According to optB88-vdW//rev-vdW-DF2, SiH₂I₂* dissociation into SiHI₂* and H* on Si-terminated CoSi₂(111) with 5.4 preadsorbed Co atoms per nm² (1.12 nm² cell) (remark: the same calculation in rev-vdW-DF2 missed its lab check on clean surfaces' barriers; no saddle was found on the path) has a proposed-path E_max relative to infinitely separated product adsorbates of 0.53 eV and a maximum energy along the proposed reaction path, relative to the gas-phase reactant of -2.72 eV.